Compound	Space group	System	expt.	Theory	Remark	Result
PtCdAl$_4$	R-3m	-	-	PET-OMat-S (machine-learned potential)	without LO-TO splitting	ω$_{max}$(Γ) 280 cm⁻¹
WIr	-	(100) film, about 11 Å thick, with Ru for the outermost Ir	-	GGA-PBEsol	-	DOS within ~0.2 eV of E$_F$ 0.823 states/eV per atom
VIr$_3$	I4/mmm	silver substitutional on iridium (Ag$_{Ir}$) (site 2 of 2), 1 out of 24	-	AM05	doubtful: it includes the strain energy of another functional's geometry	ΔE$_{sub}$ 1.55 eV
In$_5$PAs$_4$	I-4m2	-	-	r²SCAN	doubtful: the gap is so narrow that the bands may be inverted	harmonic average of the effective mass of holes over crystal directions 0.051 m_0
La$_3$YO$_6$	P3m1	neutral missing oxygen atom (v$_{O}$) (site 4 of 6), 30-atom host supercell	-	GGA-PBEsol	-	average nearest-neighbor outward relaxation at the defect site 0.092 angstrom; largest displacement of a host atom 0.098 angstrom
Zr2Ta5C7	P-1	V substituting for Ta (site 1 of 3), 1 in 10	-	GGA-PBEsol	-	ΔE$_{sub}$ 0.92 eV
ScInAl$_2$N$_4$	P3m1	neutral missing aluminum atom (v$_{Al}$) (site 2 of 2), 32-atom host supercell	-	r²SCAN	-	average nearest-neighbor outward relaxation at the defect site 0.321 angstrom; largest displacement of a host atom 0.352 angstrom
LaOs2Si2	I4/mmm	(100) surface, 4.2 Å film	-	r²SCAN	-	avg. NN distance r$_{NN}$ 2.532 angstrom; z$_{max}$ − z$_{min}$ of the slab's atomic positions 2.636 angstrom; minimum nearest-neighbour distance 2.459 angstrom
shandite Ni$_3$Pb$_2$S$_2$	-	tin substitutional on lead (Sn$_{Pb}$) (site 2 of 2), -1.5% (0001) epitaxial strain, dopant fraction 1/8	-	rSCAN	doubtful: the moment doesn't fit the electron count, so bands are partly filled on this k-mesh	calculated highest occupied to lowest unoccupied eigenvalue gap 0.000 eV
orthorhombic strontium hafnate	Pnma	(1 0 0) facet, t$_{film}$ = 11.5 Å	-	GGA-PBEsol	-	E$_{surf}$ 1.39 J/m2
SrCaTi2O6	I-42m	(100) surface, 8.1 Å film	-	MACE-MPA-0 (machine-learned potential)	-	E$_{surf}$ 0.93 J/m2
titania(B)	C2/m	(0 0 1) facet, t$_{film}$ = 12.4 Å	TiO2 (phase not stated): electron affinity 3.9 eV	PBEsol+U	-	E$_{vac}$ − E$_{CBM}$ 3.86 eV
Hf$_3$Zr$_4$ON$_6$	P1	well-separated dopants	-	GGA-PBEsol	doubtful: it includes the strain energy of another functional's geometry	pair interaction energy E$_{int}$ (negative values indicate attraction) 0.274 eV
Al$_2$SeS	P3m1	-	-	HSE06@PBE	-	calculated direct band gap 3.168 eV
rutile ruthenium(IV) oxide	-	iridium substitutional on ruthenium (Ir$_{Ru}$), 1 out of 8	-	GGA-PBE	doubtful: it includes the strain energy of another functional's geometry	ΔE$_{sub}$ 0.56 eV
La3YAl4O12	Im-3m	-	-	BLYP	doubtful: it includes the strain energy of another functional's geometry	formation energy referenced to the Pm-3m phases of LaAlO$_3$ and YAlO$_3$ 4.027 meV atom⁻¹
Co2ZrSi2	I4/mmm	(100) surface, 5.6 Å film	-	LDA	-	DOS within ~0.2 eV of E$_F$ 1.030 states/eV per atom
CdZnTe2	Cm	-	-	r²SCAN	-	Hill shear modulus 18.65 GPa; E$_{Hill}$ 49.10 GPa; polycrystalline Poisson's ratio ν (Hill average) 0.316; longitudinal sound speed in the polycrystalline material 3.502 km/s; aggregate shear-wave velocity V$_S$ 1.815 km/s; θ$_D$^el 191.0 K
Sb2Se3	-	sheet	-	GGA-PBE	-	E$_{vac}$ − E$_{CBM}$ 4.45 eV
Ga$_4$As$_3$P	P-43m	germanium substitutional on gallium (Ge$_{Ga}$), 1 out of 16	-	revPBE+D3(BJ)	doubtful: it includes the strain energy of another functional's geometry	ΔE$_{sub}$ 1.46 eV
tungsten	-	(1 1 0) facet, t$_{film}$ = 6.8 Å	bulk W (Im-3m): band gap 0 eV (a metal, no gap)	revPBE	-	calculated bandgap 0.00 eV
A15 V$_3$Sn	-	lead substitutional on tin (Pb$_{Sn}$), 25% Pb doping	-	WC	doubtful	DOS within ~0.4 eV of E$_F$ 1.228 states/eV per atom
Ca$_3$SnH$_2$	Cmcm	(1 1 0) facet, t$_{film}$ = 13.8 Å	-	PET-OMat-S (machine-learned potential)	-	E$_{surf}$ 0.62 J/m2
Mg$_5$ZnO$_6$	C2/m	-	-	mBJ	-	calculated largest energy gap near the Fermi level 5.345 eV; calculated highest occupied to lowest unoccupied eigenvalue gap 5.345 eV
CsRbH$_2$	P4/mmm	-	-	SevenNet-0+D3(BJ) (machine-learned potential)	-	formation energy referenced to the Fm-3m phases of CsH and RbH 5.263 meV atom⁻¹
Ni$_3$Fe	I4/mmm	(1 0 0) facet, t$_{film}$ = 7.0 Å	-	LDA	-	magnetic moment per atom 1.16 μB/atom
LuIn$_3$	Pm-3m	(1 1 1) facet, t$_{film}$ = 10.4 Å	-	GGA-PBEsol	-	E$_{surf}$ 0.81 J/m2
fluorite-type lanthanum dihydride	Fm-3m	(1 1 0) facet, t$_{film}$ = 5.9 Å	-	GGA-PBEsol	-	z$_{max}$ − z$_{min}$ of the slab's atomic positions 3.907 angstrom; minimum nearest-neighbour distance 2.297 angstrom
LaYNb$_2$O$_8$	C2	-	-	HSE06+D3(BJ)-ATM	-	calculated largest energy gap near the Fermi level 5.091 eV; calculated highest occupied to lowest unoccupied eigenvalue gap 5.091 eV
AgSe	F-43m	-	-	GGA-PBE	-	lattice parameter along the a axis 5.965 angstrom; mass density 5.846 g/cm3; avg. NN distance r$_{NN}$ 2.583 angstrom; minimum nearest-neighbour distance 2.583 angstrom
A15 Ti$_3$Sb	-	-	-	optB86b-vdW	-	DOS within ~0.4 eV of E$_F$ 1.526 states/eV per atom
MgAu$_2$Al	P6$_3$/mmc	(10-10) facet, t$_{film}$ = 3.8 Å	-	GGA-PBE	-	calculated bandgap 0.00 eV